First-principles data

Q: What does DFT-r2SCAN give for Ti6GaGe in P-6m2?
A: The enthalpy of formation is -0.40 eV atom⁻¹.